Computed values

Within PBEsol ΔSCF on r²SCAN+rVV10 geometries, a C atom (in a molecule with no bond to the surface; bonded to 2 H, C and Ru) of intact adsorbed RuCpEt(CO)2 on (101) face of alpha-cristobalite SiO2 carrying 4.9 hydroxyls per square nanometre as single silanols (adsorbed at a surface density of 0.61 × 10¹⁴ per cm²) (remark: not checked against measurements) is found to have a core-level C 1s binding-energy shift (relative to C bonded to 2 H, C and Ru in gaseous RuCpEt(CO)2) of 0.21 eV.
A C atom (in C7H12HfNO; bonded to H, 2 C and Hf; one of 5 alike) of the adsorbed product of the step O-Hf(C5H5)(NMe2)2* + H2O → O-Hf(C5H5)(NMe2)(OH)* + HNMe2 (earlier: HfCp(NMe2)3 binds at O-H and loses NMe2 as HNMe2) on surface-hydroxylated m-HfO2(-111) (2.3 OH_t and 2.3 OH_br per nm²) (adsorbed at a surface density of 0.76 × 10¹⁴ per cm²) was studied in HSE06 ΔSCF on r²SCAN+rVV10 geometries (remark: not checked against measurements; the product may have lower forms), where its BE(C 1s) − BE(C 1s of C bonded to H, 2 C and Hf in gaseous HfCp(NMe2)3) equals -0.03 eV.